First-principles data

MnAgF₆ (P2/c); r2SCAN+U; theoretical band-gap energy 0.68 eV
Bi₈Cu₂Mn₇ (P3̄m1), transition: Curie; PBE linear response, mean field; mean-field TC from linear-response exchange parameters 647 K
Cr₃BC (Cmcm); r²SCAN; maximum local magnetic moment 0.92 μ_B; abs(P(EF)) 0.0 %
RbKFe2F6 (I422), transition: Néel; r2SCAN+U fit to orders, Monte Carlo; Néel temperature from energy mapping 94 K
MnCaSrSb₂ (Cc); HSE; magnetization M 0.00 μB per atom
MnKF₄ (P1̄); GGA-PBEsol; density 3.09 g/cc
AgAl4BS8 (F-43m); r²SCAN; density 3.28 g/cc; ΔE vs. competing phases 202 meV per atom; atomization energy per atom 4.17 eV/atom
TcWNa₂O₆ (P2₁/c); r²SCAN; volume 11.3 Å³ per atom